r2SCAN meta-GGA predicts that a neutral Pd vacancy (next to 8 Pd and 6 Sn) in Mn2Pd7Sn3 in I4/mmm (24-atom cell, from the pure elements) has a defect formation energy of 0.98 eV.
SevenNet-l3i5 (machine-learned potential) predicts that Ag substituting for Pb (site 1 of 2) in Pb2ZrNbO6 in R3m (1 in 8) has a ΔE<sub>sub</sub> of 0.05 eV.
LDA+SOC gives a (0001) film of Ir4Co (about 11 Å thick ({111} on the underlying cubic axes)) a workfunction of 5.81 eV.
PET-OMAD-S (machine-learned potential) predicts that NbMo<sub>2</sub>Pt<sub>2</sub>Si<sub>6</sub> in No. 8 has a V/N of 14.2 A^3/atom.
EAM (force field) gives Ta<sub>5</sub>TiWCo<sub>5</sub> in No. 8 (remark: not the ground state) a bulk modulus of 155 GPa.
BEEF-vdW predicts that a neutral Pt vacancy (12-fold site) in ScPt5P in P4/mmm (28-atom cell) has a density of states N(E) averaged over approximately E<sub>F</sub> ± 0.4 eV of 0.277 states/eV per atom.
optB88-vdW predicts that tantalum at the titanium position in ZrTi<sub>2</sub>N<sub>4</sub> in No. 63 (1 of 12 replaced) has a density of states N(E) averaged over approximately E<sub>F</sub> ± 0.4 eV of 0.082 states/eV per atom.
rVV10 gives As<sub>14</sub>BeTe<sub>20</sub> in No. 148 a calculated HOMO-LUMO gap of 0.000 eV.
DFT (PBEsol) gives Sc<sub>6</sub>PtS<sub>2</sub> in No. 189 a theoretical density of 5.313 g/cm³, an average nearest-neighbor distance of 2.726 angstrom, a unit-cell edge length a of 7.264 angstrom, a lattice constant c of 3.618 angstrom and a mean separation ⟨d⟩ between sulfur and its 9 closest neighbors of 2.803 angstrom.
BEEF-vdW gives beryllium at the magnesium position (next to 1 S and 3 Se) in ordered Mg<sub>0.5</sub>Cd<sub>0.5</sub>S<sub>0.5</sub>Se<sub>0.5</sub> in No. 8 (1 of 8 replaced) (remark: doubtful: it includes the strain energy of another functional's geometry) a ΔE<sub>sub</sub> of 1.31 eV.
r2SCAN meta-GGA gives a (311)-oriented L12 MgPt<sub>3</sub> surface (10.6 Å slab) a workfunction of 4.67 eV.
DFT (PBEsol) predicts that a (101)-oriented Ca<sub>3</sub>W<sub>2</sub>N<sub>6</sub> surface in No. 139 (3.8 Å slab) has a conduction band minimum below the vacuum level of 2.51 eV.